Calculated properties

Within r²SCAN+U, KCo4(PO4)3 (Pnnm) is found to have a computed bandgap of 3.20 eV.
hexagonal perovskite RbMgH3 was studied in r²SCAN shifted to the HSE06 gap, where its absorption threshold for vertical transitions at α = 1 μm⁻¹ equals 4.90 eV, its computed E_onset − Eg equals 1.26 eV, its absorption threshold for vertical transitions at α = 10 μm⁻¹ equals 5.69 eV, its 589 nm absorption coefficient due to k-conserving transitions equals 0.00 per μm and its ideal solar cell efficiency for a 0.5 μm thick absorber with direct absorption only equals 0.0 %.
Ti3Mn2Ir (P4/mmm) was studied in DFT-r2SCAN, where its bulk resistivity times mean free path along the axis where the product is largest equals 23.2 ×10⁻¹⁶ Ω m² and its spin polarization P of the electric current equals -22 %.
Li2PtP (#160) was studied in DFT-r2SCAN, where its volume per atom equals 14.7 Å³ per atom.
Ca2Zn15In2 (#166) was studied in DFT-r2SCAN, where its volume per atom equals 16.8 Å³ per atom.
Mn7AuN2 (#123) was studied in DFT-r2SCAN, where its magnetic moment at the Au site equals 0.09 Bohr magnetons and its magnetic moment at the N site equals -0.07 Bohr magnetons.
Within DFT-r2SCAN, Zr4NbAl3 (#123) is found to have a plasma frequency ωp of 2.19 eV, an rms Fermi velocity ⟨v_F²⟩^(1/2) of 3.14 ×10⁵ m/s, a ρλ of 34.0 ×10⁻¹⁶ Ω m², a minimum unscreened plasma frequency of 1.30 eV, a plasma frequency along the direction where it is highest of 2.52 eV and a figure of merit ρλ along the optimal transport axis of 26.5 ×10⁻¹⁶ Ω m².
Ni4In (#87) was studied in DFT-r2SCAN, where its optical dielectric constant (real part, 633 nm) equals -9.8 and its ε2 at 633 nm equals 18.
Within r²SCAN+rVV10, Y6AsP2Te3 (#12) is found to have a 450 nm reflectance of 29 %, a 550 nm reflectance of 26 %, a 633 nm reflectance of 25 % and a 650 nm reflectance of 25 %.
Y6AsTe2Se3 (#12) was studied in r²SCAN+rVV10, where its hyperbolic bandwidth equals 0.00 eV and its absorptive part ε2 of the interband dielectric function averaged from 800 to 2500 nm equals 28.
YHfPd6 (#123) was studied in DFT-r2SCAN, where its average Y Bader charge equals 1.72 e, its average Hf Bader charge equals 1.85 e and its average Pd Bader charge equals -0.59 e.
Within r²SCAN+rVV10, C13H13IO4S (#2) is found to have a magnitude of the I quadrupole coupling constant of 1778 MHz and a frequency of the uppermost I NQR line of 533 MHz.
Sc6CAs2 (#14) was studied in DFT-r2SCAN, where its average Sc Bader charge equals 1.16 e, its average C Bader charge equals -2.42 e and its average As Bader charge equals -2.28 e.
Within DFT-r2SCAN, Rb2KZnF6 (#87) is found to have a saturation magnetization of 0.068 T and a spin polarization at the Fermi level of -100 %.
LaPt3Au9 (#12) was studied in DFT-r2SCAN, where its E_f equals -0.30 eV per atom.
Within DFT-r2SCAN, LiMg4Fe2H13 (#194) is found to have an occupation n_3d per Fe atom of 7.3, a barycentre of the filled part of the Fe 3d band referenced to the valence band edge Ev of -0.89 eV, an occupation n_1s per H atom of 1.4 and a barycentre of the filled part of the H 1s band referenced to the valence band edge Ev of -3.86 eV.
Within DFT-r2SCAN, ZrRhPdZn (F-43m) is found to have an E_f of -0.72 eV per atom.
Within DFT-r2SCAN, NbMnRh2 (#123) is found to have a net magnetization of 0.96 μ_B/atom.
C44H32 (#2) was studied in r²SCAN+rVV10, where its energy separation between the two highest valence bands equals 0.54 eV.
Within r²SCAN+rVV10, Na4SrGe2Se6 (C2) is found to have a magnitude of the Ge quadrupole coupling constant of 25.4 MHz and a frequency of the uppermost Ge NQR line of 4.23 MHz.
AgPtF5 (#15) was studied in DFT-r2SCAN, where its valence-band hole effective mass at an angle of 19° to c equals 2.9 mₑ, its hole effective mass along b equals 6.6 mₑ and its mh at 19° to the (100) plane normal equals 14 mₑ.
K3SeF7 (P4/mbm) was studied in DFT-r2SCAN, where its average electron effective mass equals 3.20 mₑ.
CoRh2 (#164) was studied in DFT-r2SCAN, where its N(EF) equals 1.18 per eV per atom.
Sc3Mo2Si3 (#193) was studied in DFT-r2SCAN, where its E_f equals -0.70 eV per atom.
Mg3Bi (#221) was studied in DFT-r2SCAN, where its plasma frequency ωp equals 7.10 eV, its rms Fermi velocity ⟨v_F²⟩^(1/2) equals 11.4 ×10⁵ m/s and its ρλ equals 11.3 ×10⁻¹⁶ Ω m².
NbRhCu (#107) was studied in DFT-r2SCAN, where its computed bandgap equals 0.00 eV.
Within DFT-r2SCAN, Sc6RhTe2 (#189) is found to have an Im ε_inter at ħω = 3 eV of 12 and an Im ε_inter at ħω = 5 eV of 7.2.
zavaritskite (BiOF) (P4/nmm) was studied in DFT-r2SCAN, where its ratio of bulk to shear moduli (K/G) equals 3.09, its compressional wave velocity equals 3.94 km/s, its speed of sound (transverse waves) equals 1.87 km/s, its mean sound speed equals 2.11 km/s, its characteristic Debye temperature Θ equals 257 K and its κph,min equals 0.72 W/mK.
Within DFT-r2SCAN, Na2Ru3O8 (#12) is found to have an electron effective mass along the c axis of 3.1 mₑ and an electron m* (∥ b) of 21 mₑ.
Ba9Ca3Mo4N16 (#4) was studied in DFT-r2SCAN, where its average Ba Bader charge equals 1.42 e, its average Ca Bader charge equals 1.50 e, its average Mo Bader charge equals 2.06 e and its average N Bader charge equals -1.59 e.
Within DFT-r2SCAN, Pt2Cu2ZnGa2 (C2/m) is found to have a CIELAB lightness L* of 81, a CIE a* of -1, a color parameter b* of 8 and a colour coordinate C* (CIELAB) of 8.
Within DFT-r2SCAN, ScCo2Ga3 (#191) is found to have a saturation magnetization of 0.061 T and a spin polarization at the Fermi level of 2 %.